transition-state theory on ωB97M-V//r²SCAN+rVV10 predicts that 1,2,4-triazole adsorbed on amorphous HfO2 surface with an OH density of 6.7 nm⁻² (1.19 nm² surface unit cell) (remark: not checked against measurements; one patch of a glass that a learned potential made) has an activation energy for molecular desorption from the Arrhenius equation at 250 °C of 1.48 eV, a log10 of the rate constant for non-dissociative desorption in s⁻¹ at 150 °C of -0.3, a log10 of the rate constant for non-dissociative desorption in s⁻¹ at 250 °C of 3.1, a log10 of the rate constant for non-dissociative desorption in s⁻¹ at 350 °C of 5.3 and a log10 of the rate constant for non-dissociative desorption in s⁻¹ at 450 °C of 7.0.
r²SCAN gives an O atom (bonded to 1 In and 2 Ga; 3.12 Å from the defect) at an O vacancy holding one H (charge +1; as H on metal; the missing O was bonded to 1 In and 2 Ga; nearest metals Ga at 1.8 Å, In at 2.2 Å, Ga at 2.9 Å, Ga at 3.4 Å and Ga at 3.6 Å) in amorphous phase of In-Ga-Zn-O with 2:3:1 cation stoichiometry (remark: such values missed their lab check; a learned potential made the glass; includes a lasting rearrangement of the glass) a ¹⁷O quadrupole coupling C_Q (eQV_zz/h) of 6.45 MHz and an asymmetry parameter η of the electric field gradient tensor of 0.41.